V2Nb3Ta2C7 [R3m], under uniaxial strain of -3% in the [0001] direction by PET-OMat-S (machine-learned potential) -> energy relative to the unstrained cell 11.82 meV/atom, uniaxial stress, positive in tension -11.54 GPa
K2NaCl3 [P-3m1], biaxial ε∥ = -1.2%, (0001) plane by SevenNet-l3i5 (machine-learned potential) -> volume 28.7 Å³/atom
bcc iron [Im-3m], biaxial ε∥ = +3%, (001) plane by GGA-PBE -> net moment 2.23 μB/atom; vs measured: unstrained Fe (bcc, Im-3m): saturation moment per atom = 2.2 μB
Cu3Al [P63/mmc] by DFT-LDA (remark: doubtful: it includes the strain energy of another functional's geometry) -> energy relative to the Pmmm structure -54.50 meV/atom
In3AlN4 [R3m], biaxial ε∥ = -1%, (10-10) plane by GGA-PBEsol -> lattice constant c 33.43 Å, density 6.314 g/cm³, mean distance to the nearest neighbour 2.043 Å, shortest distance from N to its first shell of neighbours 1.857 Å, longest distance from N to its first shell of neighbours 2.172 Å, strain normal to the (10-10) plane 0.898 %
InCr2FeO4Br4, 2D form, constrained to the InCr2FeO4Cl4 lattice by GGA-PBE -> net moment 0.88 μB/atom
RbPbI2Br [Pmmm], under 4 GPa by DFT-LDA -> calculated smallest direct gap 1.653 eV
Sr2TiSnO6 [I4/m], +2% uniaxial strain along [001] by GGA-PBE -> energy relative to the unstrained cell 3.259 meV/atom, uniaxial stress, positive in tension 4.078 GPa
Cs4Rb2Mn2O5 [C2/m] by PBE+U -> volume 26.4 Å³/atom
39R-silicon carbide, under uniaxial strain of +2.25% in the [0001] direction by r²SCAN+rVV10 -> mean electron mass 0.50 m_e; vs measured: unstrained SiC (α, P63mc): electron mass = 0.6 m_e (averaged effective mass)
Ge3C [P-4m2] by DFT-LDA -> energy of formation 0.50 eV/atom
TiNiAl [Amm2], +3% [010] uniaxial strain, lateral dimensions fixed by DFT-LDA -> net moment 0.12 μB/atom
h-boron nitride, biaxial ε∥ = -1.2%, (0001) plane by non-SCC DFTB+LJ (tight binding) -> calculated band gap 3.43 eV; vs measured: unstrained BN (hexagonal, P63/mmc): band gap = 6.4 eV (approximate)
WMoN2 [P-3m1] by GGA-PBEsol -> lowest optical phonon at the zone centre (negative if imaginary) 141.6 cm⁻¹
Si3Sb4 [Fd-3m] by SevenNet-0 (machine-learned potential) -> energy of formation 0.34 eV/atom
Fe3Sn [Fm-3m], AFM stacking of FM (110) layers by GGA-PBEsol -> density 9.164 g/cm³, mean distance to the nearest neighbour 2.516 Å
BiSbSe2Te [R3m] by PBE+D3(BJ) -> mean electron mass 0.12 m_e
In3Ga2N3As2 [Imm2] by PET-OMat-S (machine-learned potential) -> volume 18.6 Å³/atom
CoCu2 [I4/mmm] by GGA-PBEsol -> lowest optical phonon at the zone centre (negative if imaginary) 155.5 cm⁻¹
TaWMoP3 [Amm2] by rVV10 -> volume 15.4 Å³/atom
TaNbP2 [Imm2], Imm2 ordering, 33% unlike pairs by r²SCAN -> volume 15.8 Å³/atom
RbLiTa2O6 [Amm2] by GGA-PBE -> hole mass (harmonic mean over directions) 1.701 m_e
NbCu5 [R-3c] by MACE-MPA-0 (machine-learned potential) -> volume 13.3 Å³/atom
CoPtCu6 [P-6m2], biaxial ε∥ = +1.5%, (0001) plane by DFT-LDA -> net moment 0.19 μB/atom